Calculated properties

According to r²SCAN, Cr3AlC2 [P6_3/mmc] has a formation energy of -0.06 eV/atom.

According to r²SCAN, Li4Pu3AsS8 [R-3m] has a formation energy of -1.57 eV/atom.

At the r²SCAN level, Fr2Rb3IO6 [C2/m] shows a formation energy of -1.26 eV/atom.

According to r²SCAN+rVV10, C14H14Br2NbO4 [C2/c] has a formation energy of -0.33 eV/atom.

In experiments on K2SiF6 (Fm-3m), the formation enthalpy is -2966 kJ/mol (cubic). According to r²SCAN, cubic K2SiF6 has a formation energy of -3.42 eV/atom.

At the r²SCAN+U level, PmCrWO6 [P-31c] shows a formation energy of -2.77 eV/atom.

At the r²SCAN level, Pd5Cu4In [P4/mmm] shows a formation energy of -0.23 eV/atom.

At the r²SCAN level, ScNpO4(OH)2 [P-1] shows a formation energy of -2.43 eV/atom.

At the r²SCAN level, Ag4ZnAl2 [R-3m] shows a formation energy of 0.02 eV/atom.

At the r²SCAN level, La2YRh9 [R-3m] shows a formation energy of -0.54 eV/atom.

According to r²SCAN, Er3Ni6Si2 [Im-3m] has a formation energy of -0.70 eV/atom.

At the r²SCAN level, Rb2In2As2O7 [P-3m1] shows a formation energy of -1.63 eV/atom.

According to r²SCAN+rVV10, CsEu2Cl5 [I4/mcm] has a formation energy of -2.72 eV/atom.

At the r²SCAN+rVV10 level, Ba8AuBi5 [I-4] shows a formation energy of -1.14 eV/atom.

At the r²SCAN+rVV10 level, RbAgPS3 [C2/m] shows a formation energy of -0.70 eV/atom.

At the r²SCAN level, YAgIn2 [P4/mmm] shows a formation energy of -0.42 eV/atom.

At the r²SCAN level, Ba2Mg3Ag [R-3m] shows a formation energy of -0.09 eV/atom.

According to r²SCAN+rVV10, Ca3Y2UAs6 [C2/m] has a formation energy of -1.45 eV/atom.

At the r²SCAN+rVV10 level, SiI3 [R-3] shows a formation energy of -0.39 eV/atom.

At the r²SCAN+U level, BaCuOsO5 [C2/c] shows a formation energy of -1.66 eV/atom.

According to r²SCAN, Sr2Pt4In3Bi [P-4m2] has a formation energy of -0.75 eV/atom.

According to r²SCAN+U+rVV10, Mg2FeI6 [C2/m] has a formation energy of -0.96 eV/atom.

According to r²SCAN, Li2Cu2HfS4 [C2/m] has a formation energy of -1.20 eV/atom.

At the r²SCAN level, Mn3Ir4Al [Pmmm] shows a formation energy of -0.58 eV/atom.